Simulation summary

Formula  Case  Method  Remark  Fermi level, counted upwards from the conduction band minimum, at which the ion takes two electrons and parts into a neutral O vacancy and a distant ion (charge +1) [eV]
single Cl-for-O substitution in amorphous-phase InGaZnO4  site: O, original neighbors: In 2.06 Å, Zn 2.16 Å, In 2.21 Å, In 2.24 Å  r2SCAN  a learned potential made the glass; not checked against measurements; one site in one model; includes a lasting rearrangement of the glass  0.49